* GeSb2O5 (P2_1/c): a learned potential, harmonic, on a structure that the potential relaxed and DFT didn't frequency of the softest zone-centre optic mode with a machine-learning interatomic potential (negative when imaginary) 27 cm^-1, highest zone-centre mode wavenumber from an ML force field neglecting LO/TO splitting 873 cm^-1, lowest vibrational wavenumber among modes that double the unit cell (machine-learned force field, negative when imaginary) 19 cm^-1, imaginary soft-mode frequency from an ML potential (most negative value, 0 if none) 0 cm^-1, highest phonon frequency from a machine-learned interatomic potential 876 cm^-1, mean phonon frequency ⟨ω⟩ (MLIP) 367 cm^-1
* nitrogen oxide trifluoride (R3m): a learned potential, harmonic, on a structure that the potential relaxed and DFT didn't frequency of the softest zone-centre optic mode with a machine-learning interatomic potential (negative when imaginary) 15 cm^-1, highest zone-centre mode wavenumber from an ML force field neglecting LO/TO splitting 1709 cm^-1, lowest vibrational wavenumber among modes that double the unit cell (machine-learned force field, negative when imaginary) -23 cm^-1, imaginary soft-mode frequency from an ML potential (most negative value, 0 if none) -23 cm^-1, highest phonon frequency from a machine-learned interatomic potential 1797 cm^-1
* lithium tetrahydroborate (P2_13): a learned potential, harmonic, on a structure that the potential relaxed and DFT didn't frequency of the softest zone-centre optic mode with a machine-learning interatomic potential (negative when imaginary) -4 cm^-1, highest zone-centre mode wavenumber from an ML force field neglecting LO/TO splitting 2502 cm^-1, lowest vibrational wavenumber among modes that double the unit cell (machine-learned force field, negative when imaginary) 65 cm^-1, highest phonon frequency from a machine-learned interatomic potential 2504 cm^-1
* BaTlPbH (P3m1), element: Ba: a learned potential, harmonic, on a structure that the potential relaxed and DFT didn't frequency of the softest zone-centre optic mode with a machine-learning interatomic potential (negative when imaginary) 76 cm^-1, highest zone-centre mode wavenumber from an ML force field neglecting LO/TO splitting 881 cm^-1, lowest vibrational wavenumber among modes that double the unit cell (machine-learned force field, negative when imaginary) 25 cm^-1, imaginary soft-mode frequency from an ML potential (most negative value, 0 if none) 0 cm^-1, highest phonon frequency from a machine-learned interatomic potential 1021 cm^-1, mean phonon frequency ⟨ω⟩ (MLIP) 235 cm^-1
* Y3ZrH12 (Imm2): a learned potential, harmonic, on a structure that the potential relaxed and DFT didn't frequency of the softest zone-centre optic mode with a machine-learning interatomic potential (negative when imaginary) -60 cm^-1, highest zone-centre mode wavenumber from an ML force field neglecting LO/TO splitting 1564 cm^-1, lowest vibrational wavenumber among modes that double the unit cell (machine-learned force field, negative when imaginary) -164 cm^-1, imaginary soft-mode frequency from an ML potential (most negative value, 0 if none) -164 cm^-1, highest phonon frequency from a machine-learned interatomic potential 1566 cm^-1
* ScCuAs2 (P4/nmm): a learned potential, harmonic, on a structure that the potential relaxed and DFT didn't frequency of the softest zone-centre optic mode with a machine-learning interatomic potential (negative when imaginary) 83 cm^-1, highest zone-centre mode wavenumber from an ML force field neglecting LO/TO splitting 238 cm^-1, lowest vibrational wavenumber among modes that double the unit cell (machine-learned force field, negative when imaginary) 41 cm^-1, imaginary soft-mode frequency from an ML potential (most negative value, 0 if none) 0 cm^-1, highest phonon frequency from a machine-learned interatomic potential 248 cm^-1, mean phonon frequency ⟨ω⟩ (MLIP) 165 cm^-1
* Na2Hg (P6_222): a learned potential, harmonic, on a structure that the potential relaxed and DFT didn't frequency of the softest zone-centre optic mode with a machine-learning interatomic potential (negative when imaginary) -20 cm^-1, highest zone-centre mode wavenumber from an ML force field neglecting LO/TO splitting 181 cm^-1, lowest vibrational wavenumber among modes that double the unit cell (machine-learned force field, negative when imaginary) -14 cm^-1, imaginary soft-mode frequency from an ML potential (most negative value, 0 if none) -20 cm^-1, highest phonon frequency from a machine-learned interatomic potential 195 cm^-1
* LiLuO2 (I4_1/amd), element: Li: a learned potential, harmonic, on a structure that the potential relaxed and DFT didn't frequency of the softest zone-centre optic mode with a machine-learning interatomic potential (negative when imaginary) 123 cm^-1, highest zone-centre mode wavenumber from an ML force field neglecting LO/TO splitting 540 cm^-1, lowest vibrational wavenumber among modes that double the unit cell (machine-learned force field, negative when imaginary) 66 cm^-1, imaginary soft-mode frequency from an ML potential (most negative value, 0 if none) 0 cm^-1, highest phonon frequency from a machine-learned interatomic potential 700 cm^-1, mean phonon frequency ⟨ω⟩ (MLIP) 306 cm^-1